Computed values

[PBEsol] monoclinic In5Ga2Te5Se2 (Cm), Bi(In) (site 4 of 5), 1 in 15: substitutional energy = 0.35 eV
[r2SCAN] tetragonal CuHg2BS4 (I-4): volume per atom = 19.2 Å3/atom